Computed values

Q: What does optB88-vdW//r2SCAN+rVV10 give for the reaction O-H* + MoCl5 → O-MoCl4* + HCl at a full inhibitor layer of butylphosphonic acid (bound by BuPO3H2 + OH* → PC4H10O3* + H2O; 3.4 per nm²), less one molecule per cell, on a-SiO$_{2}$ with a surface OH coverage of 4.1 per nm² (cell footprint 1.45 nm²) (remark: not checked against measurements; one patch of a glass that a learned potential made; the slab has a lower form)?
A: The ΔE$_{rxn}$ (separated reactants → adsorbed products) is -1.12 eV.